LDA gives Ge2SbGaTe5 (P3m1) (+0.75% (0001) biaxial strain) a density of states N(E) averaged over approximately EF ± 0.2 eV of 0.244 states/eV per atom, an elastic strain energy of 0.579 meV atom⁻¹ and a mean in-plane normal stress in the tension-positive convention of 0.515 GPa.

WC gives Au2AgCu (Fm-3m) (using the Pt2AgCu cell parameters) a density of states N(E) averaged over approximately EF ± 0.2 eV of 0.262 states/eV per atom and a Fermi-surface average of vF of 13.13 10⁵ m/s.

AM05 gives SnAs2S2Te2 (I-4m2) a density of states N(E) averaged over approximately EF ± 0.2 eV of 0.591 states/eV per atom.

LDA gives Ga2SbBi (P4mm) (remark: doubtful) a density of states N(E) averaged over approximately EF ± 0.2 eV of 0.274 states/eV per atom and a Fermi-surface average of vF of 6.030 10⁵ m/s.